Computed values

isolated Rh adatom on two pseudomorphic Cu layers grown on Rh(111) | transition-state theory on RPBE (remark: not checked against measurements; the program warned about an electronic state; the added element's arrangement is assumed; the prefactor is assumed, and may be tenfold off) | rate per path of the adatom exchange mechanism with a surface-layer atom at 25 °C: 39000 s⁻¹ | rate per path of the adatom exchange mechanism with a surface-layer atom at 100 °C: 2.2e+06 s⁻¹ | rate per path of the adatom exchange mechanism with a surface-layer atom at 250 °C: 2.3e+08 s⁻¹ | rate per path of the adatom exchange mechanism with a surface-layer atom at 400 °C: 3.3e+09 s⁻¹